Computed values

crystal, space group, system, method, remark, result
Ba2Au3Cu, Fmmm, "neutral H interstitial, 36-atom cell", DFT (r2SCAN), -, largest displacement magnitude among host-lattice atoms 0.268 Å
YScAg4, Cmmm, "(100)-oriented surface, 7.6 Å film", HISS, -, N(E) within ~0.2 eV of EF 0.595 states/eV per atom
RaSr2PdO5, Immm, -, N12, -, N(E) within ~0.4 eV of EF 0.522 states/eV per atom
TiIrCo2, P4/mmm, "neutral titanium vacancy, 32-atom cell", DFT (r2SCAN), "doubtful: a missing or small moment may come from starting with too little spin, or none", N(E) within ~0.4 eV of EF 1.154 states/eV per atom
Ti2Ag, I4/mmm, "bismuth substitutional on silver, 1 in 9", hybrid DFT (HSE06), -, N(E) within ~0.4 eV of EF 0.543 states/eV per atom
SnSi7Ge8, Amm2, "neutral Sn-on-Si antisite (site 3 of 4), 48-atom cell, from the pure elements", r2SCAN+SOC, doubtful: it includes the strain energy of another functional's geometry, defect formation energy 0.15 eV
TaNb2WSe8, Pmm2, "neutral selenium on the tantalum site, 48-atom cell", HSE06+D3(BJ), -, N(E) within ~0.4 eV of EF 0.315 states/eV per atom
nickeline (NiAs), P63/mmc, -, DFT-PBEsol, -, N(E) within ~0.4 eV of EF 0.574 states/eV per atom